crystal & system & functional & nearest-neighbour H_ads–Ru_surf distance [Å] \\
\hline
hydrogen adatom on CO-precovered ruthenium (0001) (9.8 × 10¹⁴ CO per cm²) & supercell area of 1.02 nm² & rev-vdW-DF2 & 1.90 \\